Computed values

compound & case & theory & remark & log10 of the equilibrium fractional coverage by the intact molecule, ignoring reactions (250 °C) \\
\hline
SiOCH, modeled as methylated amorphous SiO$_2$ with 2.8 Si-CH$_3$ and 1.4 OH per nm² & (dimethylamino)dimethyl(octyl)silane adsorbed, cell footprint 2.90 nm², gas pressure set to 10 Pa & transition-state theory on r2SCAN+rVV10 & not checked against measurements; one patch of a glass that a learned potential made; the slab may have a lower form & -6.9 \\